Calculated properties

C2H4 adsorbed on the Mo(110) surface by r2SCAN+rVV10//rev-vdW-DF2 (remark: the same calculation in rev-vdW-DF2 missed its lab check on binding energies) → harmonic-oscillator adsorption free energy at 10 Pa, 200 °C -0.85 eV, harmonic-oscillator adsorption free energy at 10 Pa, 300 °C -0.59 eV, harmonic-oscillator adsorption free energy at 10 Pa, 400 °C -0.34 eV
SiCl3CH3 on tetragonal MoSi2(112) with Si termination by optB88-vdW//rev-vdW-DF2 (remark: the same calculation in rev-vdW-DF2 missed its lab check on binding energies) → harmonic-oscillator adsorption free energy at 10 Pa, 200 °C 0.66 eV, harmonic-oscillator adsorption free energy at 10 Pa, 300 °C 0.90 eV, harmonic-oscillator adsorption free energy at 10 Pa, 400 °C 1.13 eV